DFT results

We ran r²SCAN on Na2Sc2NpS6 (C2/m) and found that its mean electron mass is 3.50 electron masses.
We ran r²SCAN on La3Ag5Al6 (Pmmn) and found that its mean Bader charge (La) is 1.39 e, its mean Bader charge (Ag) is -1.36 e and its mean Bader charge (Al) is 0.44 e.
When tetragonal Cl₅K₃Mn (I4/mcm, no. 140) is calculated with r2SCAN+U+rVV10, the volume is 27.2 Å³ per atom.
We ran r²SCAN on Pt6InGa (P4/mmm) and found that its states at the Fermi level per eV per atom of its element (Pt 5d) is 0.87, its states at the Fermi level per eV per atom of its element (In 5s) is 0.19, its states at the Fermi level per eV per atom of its element (In 5p) is 0.12, its states at the Fermi level per eV per atom of its element (Ga 4s) is 0.11 and its states at the Fermi level per eV per atom of its element (Ga 4p) is 0.14.
We ran r²SCAN on VRhPd (Cmcm) and found that its elastic constant (C44) is 37.3 GPa, its elastic constant (C55) is 94.5 GPa and its elastic constant (C66) is 93.8 GPa.
We ran r2SCAN+U on orthorhombic O₅PPu (Pnma, no. 62) and found that its largest spin moment within a sphere is 2.72 μB and its best other order less best altermagnet is -1.1 meV per magnetic atom.
When tetragonal Ba₂BiCuO₆ (I4/mmm, no. 139) is calculated with r²SCAN, the mean Bader charge (Ba) is 1.60 e, the mean Bader charge (Bi) is 2.50 e, the mean Bader charge (Cu) is 1.37 e and the mean Bader charge (O) is -1.18 e.
When ReCl3 (R-3m) is calculated with r2SCAN+rVV10, the shear modulus is 8.5 GPa, the Young's modulus is 21.6 GPa, the Poisson ratio is 0.27, the density is 4.77 g/cm³, the hydrostatic bulk modulus is 12.2 GPa and the universal anisotropy index is 2.6. Experimentally, ReCl3 (R-3m) has a density of 4.81 g/cm³ (hexagonal).
When tetragonal AuPd₃Pt₂ (P4/mmm, no. 123) is calculated with r²SCAN, the interband ε2 (3 eV) is 11 and the interband ε2 (5 eV) is 4.4.
When LaPt2SnP (P4/nmm) is calculated with r²SCAN, the volume is 20.5 Å³ per atom.
We ran r²SCAN on monoclinic AsCsO₃ (P2₁/c, no. 14) and found that its theoretical least direct gap is 4.43 eV.
We ran r2SCAN+rVV10 on rhombohedral plutonium(III) chloride (R3̄, no. 148) and found that its net moment is 0.00 μB per atom.
We ran r2SCAN+U on monoclinic CrNO₅Ta₂ (C2/m, no. 12) and found that its hole mass (along b) is 7.1 m_e, its hole mass (at 21° from a) is 7.9 m_e and its hole mass (at 15° from [101]) is 9.2 m_e.
We ran r²SCAN on CaSnGe2O6 (C2/c) and found that its energy above hull is 105 meV/atom, its cohesive energy is 5.02 eV/atom, its density is 4.65 g/cm³ and its formation energy with spin-orbit coupling is -2.007 eV/atom.
We ran r2SCAN+rVV10 on monoclinic PbRb₂Se₄Th (P2/m, no. 10) and found that its elastic constant (C11) is 67.8 GPa, its elastic constant (C12) is 21.0 GPa, its elastic constant (C13) is 23.9 GPa, its elastic constant (C22) is 70.4 GPa, its elastic constant (C23) is 23.2 GPa and its elastic constant (C33) is 54.4 GPa.
When cubic AgAsFr₂I₆ (Fm3̄m, no. 225) is calculated with HSE, the theoretical least direct gap is 1.76 eV, the theoretical band gap with spin-orbit coupling is 0.70 eV and the theoretical least direct gap with spin-orbit coupling is 1.44 eV.
When tetragonal AsKLi₂Se₄ (I4̄2m, no. 121) is calculated with r2SCAN+rVV10 shifted to the HSE06 gap, the theoretical onset above band gap is 0.90 eV, the onset of direct absorption at 10 per μm is 3.14 eV, the direct absorption at 589 nm is 0.086 per μm and the efficiency of an ideal solar cell 0.5 μm thick by direct absorption is 8.4 %.
We ran HSE on monoclinic Ag₂AsAuTe₄ (P2/m, no. 10) and found that its theoretical band gap is 0.00 eV.
We ran r²SCAN on EuHCl (P4/nmm) and found that its mean electron mass is 0.64 electron masses.
We ran r²SCAN on rhombohedral MgSc₄Zn₃ (R3̄m, no. 166) and found that its bulk modulus is 73 GPa.
When orthorhombic chromium monouranate (Pbcn, no. 60) is calculated with r2SCAN+U, the field gradient Vzz (Cr) is -0.76 ×10²¹ V/m², the field gradient's asymmetry (Cr) is 0.27, the quadrupole coupling size (Cr) is 2.74 MHz and the highest NQR line (Cr) is 1.39 MHz.
When monoclinic IrKO₆Pu (C2/m, no. 12) is calculated with HSE, the theoretical band gap is 0.00 eV.
When tetragonal Ag₂GaSe₄Sn (I4̄, no. 82) is calculated with r2SCAN+rVV10, the magnetisation is 0.024 T and the spin polarisation at Fermi level is 18 %.
When hexagonal In₃Pt₂Sc₃ (P6̄2m, no. 189) is calculated with r²SCAN, the energy of formation is -0.96 eV per atom.
When tetragonal AgAl₄ (I4/m, no. 87) is calculated with r²SCAN, the nearest neighbours (Ag–Al) is 2.82 Å.
We ran r²SCAN on tetragonal Al₂Rh₄ScTi (P4/mmm, no. 123) and found that its mean Bader charge (Sc) is 1.58 e, its mean Bader charge (Ti) is 1.54 e, its mean Bader charge (Rh) is -1.64 e and its mean Bader charge (Al) is 1.73 e.
When orthorhombic CaMn₂O₆Sr (Pmc2₁, no. 26) is calculated with r2SCAN+U, the quadrupole coupling size (Ca) is 1.68 MHz, the highest NQR line (Ca) is 0.336 MHz, the field gradient Vzz (Mn) is 0.106 ×10²¹ V/m², the field gradient's asymmetry (Mn) is 0.31, the quadrupole coupling size (Mn) is 0.846 MHz and the highest NQR line (Mn) is 0.249 MHz.
We ran r2SCAN+rVV10 on Cs2CdBrCl3 (Immm) and found that its theoretical band gap is 3.41 eV.
We ran r2SCAN+U+rVV10 on CsMn2InBr6 (C2/c) and found that its nearest neighbours (Mn–Br) is 2.46 Å, its nearest neighbours (In–Br) is 3.17 Å and its nearest neighbours (Cs–Br) is 3.62 Å.
When Ba3ZnSn3 (C2/m) is calculated with r²SCAN, the electrons per atom (filled shells, Sn 5p) is 3.7 and the band centre from the Fermi level (filled shells, Sn 5p) is -1.95 eV.
When tetragonal HfRh₂Sn (I4/mmm, no. 139) is calculated with r²SCAN, the states at Fermi level with spin-orbit coupling is 0.29 per eV per atom.
We ran HSE on tetragonal CoNiO₄Rh (P4₁22, no. 91) and found that its sizes of the largest moments within atomic spheres (Co) is 2.53 μB, its sizes of the largest moments within atomic spheres (Ni) is 1.63 μB and its sizes of the largest moments within atomic spheres (Rh) is 0.54 μB.